Simulation summary

Q: What does GFN1-xTB (tight binding) give for ordered WS1.25Se0.75 [Pm, monoclinic] ((001) in-plane biaxial strain of +1%)?
A: The reciprocal of the direction-averaged inverse hole effective mass is 0.703 m₀, the E(ε) − E(0) is 2.462 meV atom⁻¹ and the avg. in-plane stress (+ = tension) is 2.185 GPa.

Task: estimate the RPBE result for α-Si3N4 ((10-10) in-plane biaxial strain of +2.4%) (remark: doubtful).
Answer: reciprocal of the direction-averaged inverse hole effective mass 1.481 m₀

Q: What does mBJ give for InGaO3 [C2/m, monoclinic] (under 16 GPa pressure)?
A: The reciprocal of the direction-averaged inverse hole effective mass is 2.551 m₀.

Task: estimate the GGA-PBE result for YSc2In2N5 [Immm] (+1% biaxial strain in the (100) plane).
Answer: reciprocal of the direction-averaged inverse hole effective mass 0.440 m₀

Q: What does GGA-PBE give for SnO2 [Pbcn, orthorhombic] (lattice fixed to that of TiO2) (remark: doubtful)?
A: The reciprocal of the direction-averaged inverse hole effective mass is 1.551 m₀.

Q: What does r²SCAN give for ordered Mg0.5Zn0.25Hg0.25S0.25Te0.75 [Pmm2, orthorhombic] ((001) in-plane biaxial strain of +0.5%)?
A: The reciprocal of the direction-averaged inverse hole effective mass is 0.554 m₀, the E(ε) − E(0) is 0.224 meV atom⁻¹ and the avg. in-plane stress (+ = tension) is 0.240 GPa.

Q: What does GGA-PBE give for Al2Ga2P3As [Pm] (-1.6% uniaxial strain along [100])?
A: The reciprocal of the direction-averaged inverse hole effective mass is 0.304 m₀, the E(ε) − E(0) is 2.670 meV atom⁻¹ and the uniaxial tensile stress (negative in compression) is -2.462 GPa.

Q: What does r²SCAN give for CsCNS [Pnma, orthorhombic]?
A: The reciprocal of the direction-averaged inverse hole effective mass is 4.005 m₀.

Q: What does r²SCAN give for TiSiC2 [R3m, rhombohedral] ((0001) in-plane biaxial strain of +2%)?
A: The reciprocal of the direction-averaged inverse hole effective mass is 1.344 m₀, the E(ε) − E(0) is 11.65 meV atom⁻¹ and the avg. in-plane stress (+ = tension) is 7.688 GPa.

Task: estimate the GGA-PBEsol result for Na5InS4 [P2_1/m, monoclinic].
Answer: reciprocal of the direction-averaged inverse hole effective mass 0.638 m₀

Task: estimate the rev-vdW-DF2 result for a two-dimensional crystal of GeSb2Te4.
Answer: reciprocal of the direction-averaged inverse hole effective mass 0.285 m₀ and average in-plane Young's modulus of the sheet 81.58 N/m

Q: What does r2SCAN+D3(BJ) give for Ga4Te3Se [P3m1]?
A: The reciprocal of the direction-averaged inverse hole effective mass is 0.254 m₀.

Task: estimate the GGA-PBE result for MgGeO3 [R32] (+1.6% biaxial strain in the (11-20) plane) (remark: doubtful).
Answer: reciprocal of the direction-averaged inverse hole effective mass 2.399 m₀

Q: What does GGA-PBE give for RbCaBr2I [Pmma, orthorhombic] (uniaxial strain ε = -2.4% along [001]) (remark: doubtful)?
A: The reciprocal of the direction-averaged inverse hole effective mass is 1.129 m₀.

Task: estimate the LDA result for Mg2ZnO3 [P-3m1, trigonal].
Answer: reciprocal of the direction-averaged inverse hole effective mass 1.091 m₀

Q: What does LDA give for PbMgSSe [P3m1, trigonal]?
A: The reciprocal of the direction-averaged inverse hole effective mass is 0.570 m₀.

Task: estimate the GGA-PBE result for magnesite (MgCO3) ((11-20) in-plane biaxial strain of +3%) (remark: doubtful).
Answer: reciprocal of the direction-averaged inverse hole effective mass 3.172 m₀

Q: What does GGA-PBEsol give for As3N5 [Imm2] (-1.2% biaxial strain in the (100) plane)?
A: The reciprocal of the direction-averaged inverse hole effective mass is 1.379 m₀, the E(ε) − E(0) is 1.843 meV atom⁻¹ and the avg. in-plane stress (+ = tension) is -1.969 GPa.

Task: estimate the LDA result for GeSi3 [Cm] (-0.75% uniaxial strain along [100]).
Answer: reciprocal of the direction-averaged inverse hole effective mass 0.202 m₀

Q: What does LDA give for CdSn5S6 [Pm]?
A: The reciprocal of the direction-averaged inverse hole effective mass is 0.333 m₀.

Task: estimate the r²SCAN result for ordered In0.625Al0.375N [C2/m, monoclinic] ((010) in-plane biaxial strain of +1%).
Answer: reciprocal of the direction-averaged inverse hole effective mass 0.701 m₀, E(ε) − E(0) 2.907 meV atom⁻¹ and avg. in-plane stress (+ = tension) 4.423 GPa

Task: estimate the PBEsol+D3 result for alpha-BeCl2 ((001) in-plane biaxial strain of +1.2%).
Answer: reciprocal of the direction-averaged inverse hole effective mass 3.189 m₀

Task: estimate the mBJ result for ordered OsGe0.25Si0.75 [R3, rhombohedral] ((11-20) in-plane biaxial strain of +1.5%) (remark: doubtful).
Answer: reciprocal of the direction-averaged inverse hole effective mass 0.845 m₀

Q: What does PBE+D3(BJ) give for In4AlGaSe3S3 [Cm] (+2% biaxial strain in the (001) plane)?
A: The reciprocal of the direction-averaged inverse hole effective mass is 0.371 m₀, the E(ε) − E(0) is 3.780 meV atom⁻¹ and the avg. in-plane stress (+ = tension) is 1.286 GPa.